DFT results

CdCu<sub>3</sub>O<sub>8</sub>SiSn (R3m), -1% biaxial strain in the (0001) plane by PBEsol → cell length a 5.714 Å, c 16.52 Å, mass density 6.163 g/cm^3, mean NN distance 1.859 Å, d<sub>min</sub>(Cu–first shell) 1.935 Å, d<sub>max</sub> from Cu to its first coordination shell 2.279 Å